{"compound": "ordered Mg₀.₅Zn₀.₅Cl₂", "space_group": "P-4m2", "system": "-2% uniaxial strain along [110]", "method": "DFT (LDA)", "conduction-band effective mass [mₑ]": 0.41}
{"compound": "zinc tungsten oxide", "space_group": "P2/c", "system": "+3% shear strain between [100] and [010]", "method": "DFT-PBEsol", "conduction-band effective mass [mₑ]": 1.38}
{"compound": "MgSnS₂", "space_group": "P4mm", "method": "LDA (VWN)", "conduction-band effective mass [mₑ]": 0.35}
{"compound": "ordered InP₀.₈₇₅As₀.₁₂₅", "space_group": "Cm", "system": "-1% biaxial strain in the (010) plane", "method": "DFT-PBE", "conduction-band effective mass [mₑ]": 0.03}
{"compound": "CsPbClBr₂", "space_group": "P4/mmm", "method": "DFT (LDA)", "conduction-band effective mass [mₑ]": 0.17}
{"compound": "Ba2ZrTiO6", "space_group": "P4/mmm", "system": "+1.5% shear strain between [001] and [100]", "method": "DFT-PBE", "conduction-band effective mass [mₑ]": 0.58}
{"compound": "ordered GeSe₀.₅Te₀.₅", "system": "2D form, +6% biaxial strain in its plane", "method": "DFT (LDA)", "conduction-band effective mass [mₑ]": 0.35}
{"compound": "ScTaO4", "space_group": "P21/c", "method": "MS2", "conduction-band effective mass [mₑ]": 0.66}
{"compound": "ScBa₂NbO₆", "space_group": "Amm2", "method": "DFT-PBE", "remark": "doubtful", "conduction-band effective mass [mₑ]": 1.65}
{"compound": "InGa3O6", "space_group": "Cm", "system": "-2% uniaxial strain along [100]", "method": "vdW-DF2", "conduction-band effective mass [mₑ]": 0.16}
{"compound": "K₂TaNbO₆", "space_group": "P4/mmm", "method": "DFT-PBE", "remark": "doubtful", "conduction-band effective mass [mₑ]": 0.41}
{"compound": "Ga6P5As", "space_group": "C222", "method": "DFT (LDA)", "remark": "doubtful", "conduction-band effective mass [mₑ]": 0.40}
{"compound": "BaSrZr₂O₆", "space_group": "P4/mmm", "system": "+1.5% biaxial strain in the (001) plane", "method": "DFT-PBEsol", "conduction-band effective mass [mₑ]": 0.50}
{"compound": "rutile-type zirconium(IV) oxide", "method": "DFT-PBE", "remark": "doubtful", "conduction-band effective mass [mₑ]": 0.81}
{"compound": "ordered Mg₀.₆Zn₀.₄O", "space_group": "R-3m", "method": "PBE+D3(BJ)+U", "conduction-band effective mass [mₑ]": 0.31}
{"compound": "ZrGe2N4", "space_group": "R3m", "system": "+3% uniaxial strain along [0001], other dimensions held", "method": "DFT-PBEsol", "conduction-band effective mass [mₑ]": 0.12}
{"compound": "Al₄TeSe₂S", "space_group": "P3m1", "method": "PBE+D3(BJ)", "conduction-band effective mass [mₑ]": 0.69}
{"compound": "barium calcium tungsten oxide", "space_group": "I4/m", "system": "-1.2% biaxial strain in the (110) plane", "method": "DFT-PBEsol", "remark": "doubtful", "conduction-band effective mass [mₑ]": 0.80}
{"compound": "Hf3ZrSe8", "space_group": "P-42m", "method": "DFT-PBEsol", "conduction-band effective mass [mₑ]": 0.34}
{"compound": "MoSeTe", "space_group": "P6₃mc", "system": "at 8 GPa", "method": "MS2", "conduction-band effective mass [mₑ]": 0.40}
{"compound": "lithium selenoindate", "space_group": "P3m1", "method": "PBE+D3(BJ)", "remark": "doubtful: the gap is so narrow that the bands may be inverted", "conduction-band effective mass [mₑ]": 0.10}
{"compound": "NaLaHf2O6", "space_group": "Amm2", "method": "DFT-PBEsol", "conduction-band effective mass [mₑ]": 0.75}
{"compound": "MgAl₂S₂Se₂", "space_group": "I4₁md", "method": "DFT-PBE", "conduction-band effective mass [mₑ]": 0.36}
{"compound": "ordered Ge₁.₅Si₁.₅N₄", "space_group": "C2", "system": "+0.5% uniaxial strain along [100]", "method": "DFT-PBE", "conduction-band effective mass [mₑ]": 0.34}